Computed values

When the band of the antisymmetric N-C stretch of CH3 bonded to N (mixed with the rock of CH3 bonded to N; the lower in wavenumber of 2 such; one mode per cell) at the reacting site before the step SiMe3* → SiMe2* + Me* (earlier: SiMe3(NMe2) dissociates at its bond to NMe2) on Ir(111) with no preadsorbed species (1.0 nm² cell) is calculated with rev-vdW-DF2 (remark: such values missed their lab check in r2SCAN+rVV10), the harmonic wavenumber is 981 cm-1.
We ran RPBE on Sb at the Σ17 (530)[001] STGB in bcc Mo (one solute atom per 0.87 nm²) (remark: only its sign in r2SCAN was checked against measurements) and found that its Rice-Wang change in the work of separation per solute atom (negative if embrittling) (solute at its most stable site on either fracture surface) is -2.48 eV.
We ran r2SCAN+rVV10 on a 4-atom Sn cluster on the bare TaC(100) surface (lowest flat-lying form) and found that its shortest Sn-Sn distance within the cluster is 3.24 Å, its shortest distance to a surface C atom is 2.27 Å, its net Bader charge on the cluster is 0.65 e, its net Hirshfeld spin moment on the cluster is 0.0 μB and its adhesion energy against the free cluster frozen in this shape (positive if bound) is 8.28 eV.
When one W atom coadsorbed with 0.25 monolayer of O on Ru(0001) is calculated with RPBE (remark: the same calculation in r2SCAN+rVV10 missed its lab check on metal adatoms; the adatom is metastable, as it's lower once it enters or rearranges the surface; the added element's arrangement is assumed), the adsorption energy from the free atom (negative if bound) is -7.521 eV.
When a Zn atom (bonded to 4 O at 1.88 to 2.02 Å) in amorphous In-Zn oxide (In:Zn = 1:3) (defect-free, quenched sample 6) is calculated with HSE06 on r2SCAN geometries (remark: such values missed their lab check; a learned potential made the glass), the quadrupole coupling C_Q of ⁶⁷Zn is 26.3 MHz.
When the gas-phase protonolysis MoO2F2 + HN(CH3)2 → MoO2(N(CH3)2)F + HF is calculated with PBE0-D3(BJ)//ωB97X-D3(BJ) (remark: the same calculation in ωB97M-V missed its lab check on activation energies), the activation enthalpy at 298 K (from separated reactants, singlet path) is 15.4 kJ/mol.
When hydrolysis of the Hf–O bond in the HfO2 cluster model Hf(OH)3-OHf(OH)3 by H2O in aqueous solution (1 further explicit water, in pure water, hydrolysis) is calculated with B3LYP-D4/C-PCM (remark: this method missed its lab check; the metal has fewer neighbors than in many solids, so may react far more easily than its film; the metal may hold too few waters; ωB97M-V's barriers on metals are below measured ones; forms with a further bridge, which can be much lower, were left out), the Gibbs energy rise at 25 °C (between the two points that set ωB97M-V's barrier) is 43.7 kJ/mol.
When an In atom (bonded to 5 O; 3.95 Å from the defect) at interstitial H (charge -1; as a hydroxyl; nearest metals Ga at 2.4 Å, Ga at 2.5 Å, In at 2.6 Å, In at 2.7 Å and Zn at 3.2 Å) in amorphous In-Ga-Zn-O (In:Ga:Zn = 3:1:2) is calculated with DFT-r2SCAN (remark: not checked against measurements; a learned potential made the glass; it may ionize in a larger cell; metals trap two of the electrons, and in HSE06 such forms are almost never as stable as charge +1; without the cell's charged background, about 0.2 eV higher per unit of positive charge; with the core hole its sign may differ), the initial-state In 1s binding-energy shift (relative to its element's mean in the defect-free film) is 0.07 eV and the initial-state In 1s binding-energy shift (relative to the same atom without the defect) is 0.01 eV.
When N on Se's site in 2H-WSe2 (P63/mmc) (2H polytype, at the measured lattice, charge -1, C3v symmetry, local vibrational mode: the 2nd highest of 3, mainly a stretch of W-N, degenerate) is calculated with DFT-r2SCAN, the harmonic wavenumber is 573 cm-1 and the harmonic wavenumber (¹⁵N in place of ¹⁴N at the defect's N) is 554 cm-1.
We ran r2SCAN on HSE06 geometries on a B-on-Al substitution adjacent to a Be-on-Al substitution in aluminum nitride (charge 0, spin 1/2, about C1 symmetry, nucleus: Al with 4 N at 1.87 to 1.95 Å, 1.95 Å from the atom with the most spin) and found that its quadrupole coupling eQVzz/h of ²⁷Al is 5.17 MHz and its net spin on the atom (in its Voronoi cell) is -0.003 electrons.
We ran PBEsol on rescaled r2SCAN geometries on decohesion at a (100) layer of interstitial boron atoms in copper (Fm-3m, cubic) (3.92 B per nm² or 1 per 4 primitive cells of the plane, neutral cell, cut between atomic planes 1.79 Å apart) (remark: not checked against measurements) and found that its change in the relaxed work of separation per B atom (its segregation energy from the crystal to the new surface, negative if it embrittles) is -0.81 eV, its relative change in the relaxed work of separation (from the pure crystal's) is -14.1 % and its relaxed work of separation (both faces together) is 3.13 J/m².
We ran DD-PBE0 on HSE06 geometries on Mg on Si's site next to Si on C's site in 4H-SiC (P63mc) (4H polytype, charge +1, spin 1/2, on the hexagonal site of Si and the quasi-cubic site of C, about Cs symmetry, nucleus: Si with 3 C at 1.86 to 1.89 Å and 1 Si at 2.47 Å, 2.47 Å from the atom with the most spin, mean of 2 alike) (remark: this charge is never the stable one) and found that its net spin on the atom (in its Voronoi cell) is 0.158 electrons.
We ran harmonic transition-state theory on RPBE//rev-vdW-DF2 on the reaction Ta(NH3)Cp(CO)3* → Ta(NH3)Cp(CO)2* + CO* on N-terminated ε-TaN(10-11) (remark: a bond is so stretched that an adsorbate may be little more than its pieces; a pose with a barely broken bond is lower; the barrier may be too low, as DFT didn't follow the whole path) and found that its log10 of the backward rate constant in s⁻¹ (300 °C, per site at unit coverages) is -6.2.
When Ta on Zr's site next to interstitial H in monoclinic ZrO2 (P21/c) (charge +1, spin 1/2, about C1 symmetry, nucleus: Zr with 7 O at 2.05 to 2.26 Å, 3.54 Å from the atom with the most spin) is calculated with DFT-HSE06 (remark: not checked against measurements; this charge is never the stable one), the quadrupole coupling eQVzz/h of ⁹¹Zr is -22.0 MHz and the field-gradient asymmetry η is 0.28.
When interstitial Si near the interface of Si4O5N2 on Si(001) (1.2 Å into the Si from interface 1, bonded to 1 N + 1 O + 1 Si at charge +2, bonded to 1 N + 3 Si at charge 0) is calculated with DFT-HSE06 (remark: one site in one model; this method missed its lab check; includes rebonding), the mass-weighted displacement ΔQ between the charge states (+2/0) is 13.1 amu^½ Å.
We ran optB88-vdW on rev-vdW-DF2 geometries on an ordered monolayer of the carboxylic acid C19H38O2 (R-COOH → RCOO* + ½ H2, R = octadecyl) on bare (110)-oriented tantalum surface (3.72 molecules per nm², 2 per cell) (remark: not checked against measurements; a carboxylate has bent over, and binds through its carbon too) and found that its reaction energy per molecule (from the uncoated surface and the gas, negative if favourable) is -5.62 eV.
When C on Si's site near the interface of pseudomorphic Si0.75Ge0.25 on Si(001) (3.4 Å into the Si0.75Ge0.25 from interface 1) is calculated with DFT-r2SCAN (remark: one site in one model; shallow levels aren't counted), the stable charge across the gap of Si0.75Ge0.25 is 0.00 e.
We ran DFT-r2SCAN on a Cl interstitial defect in titanium diboride (P6/mmm, hexagonal) (most stable site, Cl next to 1 B and 3 Ti) (remark: rough, from a coarse k-mesh) and found that its relaxation volume is 21.8 Å³.
We ran r2SCAN+rVV10 on layered hexagonal GaN doped with 33.3 cat% Lu, held flat (clamped to the wurtzite phase's (0001) plane at +1% biaxial strain, one quasi-random Ga32Lu16N48 cell) and found that its volume per cation site is 24.48 Å³, its c/a ratio is 1.450 and its mean in-plane stress (positive if tensile) is -12.6 GPa.
When the reaction Al(N(CH3)2)3* → Al(N(CH3)2)2* + N(CH3)2* on Al-terminated RuAl(100) precovered with 1.9 Me-amd per nm² (1.61 nm² cell, Me-amd: N,N'-dimethylacetamidinate) is calculated with harmonic transition-state theory on optB88-vdW//rev-vdW-DF2 (remark: the same calculation in rev-vdW-DF2 missed its lab check on clean surfaces' barriers; may be too fast, as any rise to the separated fragments isn't counted), the log10 of the forward rate constant in s⁻¹ (200 °C) is 4.8, the log10 of the forward rate constant in s⁻¹ (300 °C) is 6.3, the log10 of the forward rate constant in s⁻¹ (400 °C) is 7.3 and the log10 of the reaction probability per collision from the gas (300 °C, if the layer doesn't block it) is 0.0.
We ran r2SCAN+rVV10 on one Ga atom on a free-standing 1H-MoTe2 sheet with an isolated Mo vacancy (where it lands) and found that its Bader charge of Ga is 0.42 e, its Hirshfeld moment of Ga is 0.07 μB, its net spin moment is 5 μB and its shortest Ga-Te distance is 2.83 Å.
When N_O near the a-Al2O3/a-InGa3Zn2O8 interface (0.2 Å into the amorphous InGa3Zn2O8 from interface 1, at a site bonded to 1 Al + 1 Ga + 1 Zn) is calculated with DFT-r2SCAN (remark: one site in one model; the glass itself may hold the carrier; includes a wider rearrangement of the stack; not converged with the cell's size; the same calculation in HSE06 missed its lab check), the transition level above valence band of amorphous InGa3Zn2O8 (+2/0) is 1.17 eV.
When the recoil ejection of MgF from the surface of initially bare MgO(100), with O replaced by 2 F at 8.5 per nm² (kick along the outward normal to the group MgF as a whole with ligands that it shared with its neighbours, which has 3 Mg-F, 1 Mg-O and 1 F-Mg bonds to the surface and whose Mg is outermost, 1.41 nm² cell at 0 K) is calculated with HSE06 on r2SCAN geometries (remark: not checked against measurements), the frozen-atom removal energy (to take neutral MgF far away with every atom frozen) is 10.08 eV.
We ran DFT-HSE06 on a N-on-O substitution in argutite (germanium dioxide) (net spin 1 μB at charge +2 and 0 μB at charge +1, in a metastable form at charge +2) (remark: one charge is never the lowest (negative U)) and found that its transition level above valence band (+2/+1) is 0.57 eV and its transition level below conduction band (+2/+1) is 3.21 eV.